HgZn5S6 (P3m1); PBE; electron band mass: 0.15 m_e
AlB3N4 (Imm2), at 2 gigapascals; PBE+D3(BJ); electron band mass: 0.71 m_e
In3Al2P5 (R3m), -1.2% biaxial strain in the (0001) plane; LDA; electron band mass: 0.11 m_e
SnC (P63mc), -1.5% uniaxial strain along [1-100]; WC; electron band mass: 0.09 m_e
Ga3Al2InN6 (P31m); rev-vdW-DF2; electron band mass: 0.19 m_e
Na4SSe (P4/mmm), +2% biaxial strain in the (001) plane, other dimensions held; AM05; electron band mass: 0.26 m_e
copper iodide, nanosheet; LDA (VWN); electron band mass: 0.33 m_e
WSSe, nanosheet, uniaxially strained in-plane by +2%, normal to a shortest lattice vector; RPBE; electron band mass: 0.36 m_e
W2Mo2S7Se (Pm), uniaxial strain ε = -1% along [010]; WC; electron band mass: 0.63 m_e
α-quartz silicon dioxide (P3221), (0001) biaxial strain, ε = +1%; PBEsol; electron band mass: 0.50 m_e; vs measured: SiO2 (amorphous): electron mass = 0.5 m_e (film, tunnelling effective mass, thermally grown thin oxide, Fowler-Nordheim tunnelling)
Pb4Sb2S5Te2 (R-3m); r2SCAN+rVV10; electron band mass: 0.13 m_e
TiO2 (R-3m); GLLB-SC; electron band mass: 1.16 m_e; vs measured: TiO2 (anatase, I41/amd): electron mass = 1 m_e (single crystal)
27R-silicon carbide (R3m), ε = -2.4% along [1-100], all other strain components zero; GFN1-xTB (tight binding); electron band mass: 0.57 m_e; vs measured: unstrained SiC (phase not stated): electron mass = 0.6 m_e
SnGeSi2O8 (Immm); mBJ; electron band mass: 0.36 m_e
CdHgBeTe3 (P3m1), -1.5% uniaxial strain along [1-100]; RPBE; electron band mass: 0.07 m_e
AgSbO2 (C2/m); PBEsol; electron band mass: 0.72 m_e
NaCl-type barium selenide, at 1.5 gigapascals; PBE; electron band mass: 0.40 m_e
Cd3ZnS2Se2 (Cm); PBEsol; electron band mass: 0.09 m_e
Cd2SSe (Cm), -1% biaxial strain in the (100) plane; PBE; electron band mass: 0.09 m_e
Ba2ZrSnO6 (Fm-3m); RPBE; electron band mass: 0.45 m_e
B3 beryllium sulphide; LDA; electron band mass: 0.36 m_e
Sr3Zr2HfO9 (P-3m1); PBE; electron band mass: 0.51 m_e
B6N5As (R32), at 4.5 gigapascals; GFN1-xTB (tight binding); electron band mass: 0.78 m_e
GaAlAsSb (R3m); PBEsol; electron band mass: 0.08 m_e